In2AlAs2Sb (0 1 0) (No. 44), d_slab = 6.4 Å / DFT (PBE) (remark: doubtful: it includes the strain energy of another functional's geometry) / surface energy γ: 0.55 J/m2
MgZnO2 (No. 156), neutral Mg on the Zn site, 36-atom supercell, referenced to the pure elements / DFT (PBE) (remark: doubtful: it includes the strain energy of another functional's geometry) / formation enthalpy: -2.32 eV
CsAgF3 (No. 140), neutral vacancy on the Cs sublattice, 30-atom supercell, referenced to the pure elements / DFT (r2SCAN) / formation enthalpy: 5.48 eV
SnHf3O8 (Immm), (001) surface, 10.2 Å film / DFT (PBE) / theoretical band gap: 1.81 eV
Pb3Sn3S3Te2Se (No. 8), neutral vacancy on the S sublattice (site 2 of 2), 36-atom supercell, referenced to the pure elements / r2SCAN+rVV10 (remark: doubtful: it includes the strain energy of another functional's geometry) / formation enthalpy: 2.34 eV
NbW2CrP2 (1 1 0) (No. 99), d_slab = 6.8 Å / PBE+rVV10L (remark: doubtful) / DOS within ~0.2 eV of EF: 0.626 states/eV per atom
W3Mo2, (100) film, about 13 Å thick ({211} on the underlying cubic axes), with Ru for the outermost W / DFT (PBE) / mean nearest-neighbour distance: 2.614 angstrom / thickness between the outermost atoms: 10.97 angstrom / first-neighbor distance from a substitutional site to the film's host atoms: 2.524 angstrom
MoSeTe (No. 164), 2D sheet, number of layers: 4 / PBE+D3(BJ) / cleavage energy: 0.56 J/m2
GaAl2AsSb2 (No. 6) / SCAN / theoretical widest gap in the density of states around EF: 0.564 eV / theoretical occupied-unoccupied gap: 0.564 eV
beta-MoB (Cmcm), (001) surface, 4.6 Å film / DFT (PBE) / WF: 4.26 eV
L12 FeNi3 / DFT (PBE) (remark: doubtful: the cell and its end members may not have kept one structure) / ΔH_mix from the Fm-3m end members Ni and Fe: -122.1 meV atom⁻¹
Li2ZrN2 (P-3m1), (10-11) surface, 10.0 Å film / PET-OMAD-S (machine-learned potential) / surface energy γ: 2.27 J/m2
CuPt-ordered Ga2PAs (11-20), d_slab = 3.9 Å / PBE+D3(BJ) / E_vac − E_CBM: 3.68 eV
rock-salt SnSe (0 0 1), d_slab = 14.9 Å / DFT (LDA) / surface energy γ: 0.33 J/m2
body-centered cubic Au (1 1 0), d_slab = 6.9 Å / DFT (PBEsol) / mean nearest-neighbour distance: 2.803 angstrom / geometric slab thickness excluding atomic radii: 4.573 angstrom / shortest nearest-neighbor distance: 2.803 angstrom
Mg2CdZn2O5 (R3m), neutral Zn interstitial, 30-atom cell, from the pure elements / revTPSS (remark: doubtful: it includes the strain energy of another functional's geometry) / formation enthalpy: 1.53 eV
Ge2SnN4 (No. 122) / RPBE / theoretical band gap: 0.85 eV
Co2NiRhAg4Cu8 (No. 99) / DFT (r2SCAN) (remark: doubtful: it includes the strain energy of another functional's geometry) / excess enthalpy over a mechanical mixture of P4/nmm CoNiAg2Cu4 and P4/nmm CoRhAg2Cu4: 2.396 meV atom⁻¹
K4ZnAs2 (R-3m), (11-20) surface, 5.7 Å film / PBEsol+D3(BJ) / E_vac − E_CBM: 0.64 eV
skippenite (Bi2Se2Te) (R-3m), sheet, 1 layer / DFT (LDA) / ionization potential: 5.98 eV
CdMgZn2O4 (Pm) / DFT (PBE) / effective mass of electrons: 0.18 m0
WMoSi4 (P4/mmm) / DFT (PBE) / DOS within ~0.4 eV of EF: 0.135 states/eV per atom
CsBr (I4/mmm), neutral Br interstitial, under -1.5% of biaxial strain in the (001) plane, 32-atom cell / DFT (PBE) / largest host-atom relaxation distance: 0.331 angstrom
RuRhAl2 (P4/mmm), neutral Rh-on-Ru antisite, 32-atom cell, from the pure elements / PET-MAD-S 1.6 (machine-learned potential) / formation enthalpy: -1.03 eV